First-principles data

[PBEsol] antipolar Pbca-ZrO2 with 3.12% of the host cations replaced by beryllium and 1.56% of the oxygen sites left vacant to compensate, epitaxially strained to the (111) plane of the polar phase at 0% biaxial strain, in its own lowest-energy orientation, single Zr31BeO63 SQS (remark: not checked against measurements): total energy difference with respect to the Pca2_1 ferroelectric film = -7.9 meV per formula unit
[r²SCAN ΔSCF on HSE06 geometries] ZrO2 on Al2O3 (both amorphous), O atom (bonded to 3 Al at 1.73 to 1.83 Å; 4.3 Å from the defect's centre; 3.1 Å into the amorphous Al2O3 from the interface) at an O vacancy (charge 0; 0.5 Å into the amorphous Al2O3 from the interface) in a stack (remark: atoms' shifts narrowly missed their lab check; one small model of the interface; includes this model's interface dipole): core-level shift (CLS) of O 1s from its mean binding energy inside the pristine (defect-free) amorphous ZrO2 = 0.62 eV
[r²SCAN] amorphous 2:1:3 indium-gallium-zinc oxide, Zn atom (bonded to 4 O; 2.81 Å from the defect) at an O vacancy (charge +2; the missing O was bonded to 3 In and 1 Zn; nearest metals In at 2.1 Å, In at 2.4 Å, In at 2.7 Å, Zn at 2.8 Å and Zn at 3.4 Å) (remark: not checked against measurements; a learned potential made the glass; includes a lasting rearrangement of the glass; without the cell's charged background, about 0.2 eV higher per unit of positive charge; with the core hole its sign may differ): ΔEB(Zn 1s, initial state) with respect to the pristine-film Zn average = 0.17 eV, change in the atom's initial-state Zn 1s binding energy on introducing the defect = -0.13 eV
[r²SCAN-D4//ωB97X-D3(BJ)] dissociation of gaseous Cr(CO)5(PH3) into Cr(CO)4(PH3) and CO (remark: not checked against measurements): BDE(0 K) = 1.96 eV
[RPBE//r²SCAN+rVV10] amorphous Al2O3 with an areal fluorine density of 7.2 atoms/nm², etch step HBr(g) → Br (on 1 Al) + H (on 1 O), with the surface's O-Al and O-Al parted (HBr splitting its H-Br bond, starting over Al and O), in-plane cell area of 1.11 nm² (remark: not checked against measurements; a lower path may exist; a surface atom is also pulled from its site; one patch of a glass that a learned potential made; the surface is metastable, as it has a lower form): E(TS) − E(adsorbed reactants) = 0.45 eV, relative TS energy (separated reactants = 0) = 0.22 eV, Ea,rev = 1.17 eV
[r²SCAN molecular dynamics] bare monoclinic HfO2(-111) slab, one impact of a neutral 25 eV Kr atom, along the surface normal, aiming point 0.1 Å from the uppermost Hf atom, trajectory missing O at the top by 1.69 Å and Hf 0.9 Å below the top by 0.10 Å, 0 K slab, depth d > 0 below the host's highest atom, d < 0 above it (remark: one trajectory, not a mean): depth of the projectile at t = 1.3 fs = -3.65 Å, depth of the projectile at t = 9.8 fs = -3.00 Å, depth of the projectile at t = 18.4 fs = -2.35 Å, depth of the projectile at t = 27 fs = -1.71 Å, depth of the projectile at t = 35.7 fs = -1.09 Å, depth of the projectile at t = 43.3 fs = -0.73 Å
[r²SCAN] amorphous Ga-Zn oxide (Ga:Zn = 1:1), O atom (bonded to 2 Ga and 1 Zn; 2.97 Å from the defect) at an O vacancy (charge +2; the missing O was bonded to 1 Ga and 2 Zn; nearest metals Ga at 2.3 Å, Zn at 2.4 Å, Zn at 2.9 Å, Ga at 2.9 Å and Ga at 3.1 Å) (remark: not checked against measurements; a learned potential made the glass; without the cell's charged background, about 0.2 eV higher per unit of positive charge; with the core hole its sign may differ): ΔEB(O 1s, initial state) with respect to the pristine-film O average = 0.50 eV, change in the atom's initial-state O 1s binding energy on introducing the defect = 0.31 eV
[RPBE-D3//r²SCAN+rVV10] adsorbed N2H4 on fluorinated bixbyite-phase In2O3(111) with a bridging F density of 3.4 nm⁻², undissociated, 0.56 molecules/nm² (remark: not checked against measurements): Ead (negative values indicate attraction to the surface) = -1.38 eV
[r²SCAN] amorphous Ga2O3, Ga atom (bonded to 4 O; 2.88 Å from the defect) at interstitial H (charge +1; as a hydroxyl; nearest metals Ga at 2.3 Å, Ga at 2.4 Å, Ga at 2.4 Å, Ga at 2.5 Å and Ga at 2.9 Å) (remark: such values missed their lab check; a learned potential made the glass): C_Q(⁷¹Ga) = 18.4 MHz, EFG tensor asymmetry = 0.66
[PBE0-D3(BJ)//ωB97X-D3(BJ)] ionizing electron–MoF5(NiPr2) collision in the gas phase that yields the MoF5 cation, a neutral NiPr2 fragment and 2 free electrons (remark: not checked against measurements): thermodynamic threshold energy at 0 K = 11.95 eV
[HSE06] hexagonal La2O3 (P-3m1), Si on La's site next to Sr on La's site, charge +1, spin 1/2, about C1 symmetry, nucleus: La with 7 O at 2.35 to 2.70 Å, 2.7 Å from the atom with the most spin (remark: a lower, rearranged state exists): spin density integrated over the atom's Voronoi cell = -0.004 electrons, p-projected spin magnetization within the atom's PAW sphere = -0.001 electrons, d-orbital spin population in the atom's PAW sphere = -0.002 electrons
[PBEsol on rescaled r²SCAN geometries] hexagonal Pd2Si (P-62m), free-standing (10-10) slab, 1.68 nm thick,, 21 atomic planes, Pd termination top and bottom, bulk-truncated d12(Pd–Si) = 0.34 Å, 300 K, I ∥ [0001] (remark: not checked against measurements): ballistic conductance per width G/W at -0.2 eV relative to the Fermi level = 8.87 G₀/nm, ballistic conductance per width G/W at -0.1 eV relative to the Fermi level = 7.36 G₀/nm, ballistic conductance per width G/W at +0.1 eV relative to the Fermi level = 7.40 G₀/nm, ballistic conductance per width G/W at +0.2 eV relative to the Fermi level = 7.84 G₀/nm